First-principles data

LuCu5 (space group F-43m), neutral Cu vacancy (6-fold site), 24-atom cell by DFT-r2SCAN => average outward breathing displacement of the defect's nearest neighbours -0.039 Å, largest displacement magnitude among host-lattice atoms 0.058 Å
Fe4 Ni7 Pt5 (space group Cmm2) by DFT-r2SCAN => ΔHf -0.24 eV atom⁻¹